Calculated properties

MACE-MPA-0 (machine-learned potential) run on LaYAl2O6 (R32) (remark: doubtful: the cell and its end members may not have kept one structure) finished: E_mix (ref. YAlO₃ and LaAlO₃, both R3̄c) = 8.203 meV/atom